* Al₂CaBa₂As₄ (C2/m, No. 12): r2SCAN+rVV10 rms vibrational amplitude of Al in the a direction at 298 K 0.095 Å, root mean square displacement (RMSD) of Al along the crystallographic b axis at 298 K 0.092 Å, Al c-axis RMS displacement at 298 K 0.101 Å, rms vibrational amplitude of As in the a direction at 298 K 0.095 Å, root mean square displacement (RMSD) of As along the crystallographic b axis at 298 K 0.091 Å, As c-axis RMS displacement at 298 K 0.094 Å